| Crystal | Symmetry | System | Theory | Largest spin moment on one atom [μB] |
|---|---|---|---|---|
| Ba2CuS3 | P-6, #174 | at 3 GPa | PBE | 0.317 |